{"compound": "amorphous InGaZnO4 (a-InGaZnO4)", "system": "O atom (bonded to 1 In, 1 Ga and 1 Zn at 1.83 to 2.12 Å), pristine, quenched model 7", "method": "LAK on r2SCAN geometries", "remark": "such values missed their lab check; a learned potential made the glass", "C_Q(¹⁷O) [MHz]": 4.78}